Calculated properties

## CuZn2GaTe4 (I-42m)
an optimally tuned hybrid with spin-orbit coupling results
calculated energy gap: 1.73 eV